{"compound": "ScGaN2", "space_group": "P3m1", "system": "at 3 GPa", "method": "GGA-PBE", "V/N [Å^3/atom]": 12.9}
{"compound": "Ba2OI2", "space_group": "Cmmm", "system": "-1% strain applied along the [010] axis", "method": "WC", "V/N [Å^3/atom]": 33.5}
{"compound": "Hf4Co4Si7", "space_group": "I4/mmm", "system": "biaxially strained by +2% in the (001) plane", "method": "GGA-PBE", "V/N [Å^3/atom]": 14.3}
{"compound": "Al2GaP3", "space_group": "Imm2", "method": "PET-OMAD-S (machine-learned potential)", "V/N [Å^3/atom]": 20.4}